According to r²SCAN, orthorhombic Ba2NiGe2 in Cmmm has a calculated E_gap of 0.0 eV.